First-principles data

| compound | symmetry | case | theory | remark | isotropic ⁵¹V hyperfine coupling a [MHz] | axial ⁵¹V hyperfine coupling b (A∥ = a + 2b) [MHz] |
|---|---|---|---|---|---|---|
| diamond-cubic germanium | Fd-3m | vanadium in an interstitial position, at the measured lattice, charge +2, spin 3/2, about Td symmetry, nucleus: V with 10 Ge at 2.58 to 2.86 Å, part of the defect and with the most spin | r2SCAN on HSE06 geometries | transition-metal guests' couplings missed their lab check; the orbital term is left out, and may be large | -19.5 | 0.00 |